Calculated properties

Compound & Space group & System & Method & Remark & Result & measured \\
\hline
CrSiTe$_{3}$ & R$\bar{3}$, rhombohedral & 2D slab, 1 layer & DFT (PBE) & doubtful: it includes the strain energy of another functional's geometry & formation energy from the elements -0.18 eV/atom & - \\
ordered Al$_{0.5}$In$_{1.5}$PO$_{5}$ & P1, triclinic & - & DFT (PBEsol) & doubtful & effective mass of electrons 1.06 m₀ & - \\
Cs$_{5}$Ca$_{2}$As$_{3}$ & I4/mmm, tetragonal & - & PET-MAD-S 1.6+D3(BJ) (machine-learned potential) & - & formation energy from the elements -0.74 eV/atom & - \\
W$_{2}$MoGe$_{2}$Si$_{4}$ & Cm, monoclinic & antimony atom occupying a germanium lattice site ($\mathrm{Sb_{Ge}}$) (next to 1 Mo, 5 Si and 4 W), 1 in 6 & DFT (PBE) & - & a 12.73 Å; unit cell dimension b 3.287 Å; c-axis length 8.075 Å; mean dopant–neighbour distance over the 10 closest atoms 2.750 Å; per-atom volume change ΔV/V$_{0}$ 2.112 % & - \\
PdNiGe$_{2}$ & Pmc2$_{1}$, orthorhombic & - & r2SCAN meta-GGA & - & density of states within about 0.2 eV of the Fermi energy 0.292 states/eV per atom & - \\
Hf$_{3}$P$_{2}$SeS$_{2}$ & Amm2, orthorhombic & - & PET-OMat-S (machine-learned potential) & doubtful: the cell and its end members may not have kept one structure & mixing enthalpy with respect to P$\bar{6}$2m Hf$_{3}$P$_{2}$S$_{3}$ and P$\bar{6}$2m Hf$_{3}$P$_{2}$Se$_{3}$ 0.655 meV per atom & - \\
alpha-quartz SiO$_{2}$ & P3$_{1}$21, trigonal & (0001) surface plane, 7.4 Å film & DFT (PBE) & - & surface formation energy 2.22 J/m² & SiO2 (quartz, P3121): mean surface energy = 0.78 J/m² (powder) \\
Cs$_{2}$PdPt$_{2}$S$_{4}$ & C2/m, monoclinic & - & GW (G₀W₀@PBEsol) & - & computed E$_{gap}$ 2.12 eV & - \\